| formula | symmetry | case | functional | density of states within about 0.2 eV of the Fermi energy [states/eV per atom] | avg. Fermi velocity v_F [10⁵ m/s] | E(ε) − E(0) [meV per atom] | avg. in-plane stress (+ = tension) [GPa] |
|---|---|---|---|---|---|---|---|
| Ti2CN | R-3m | +3% biaxial strain in the (0001) plane | DFT (PBEsol) | 0.328 | 5.837 | 30.53 | 16.46 |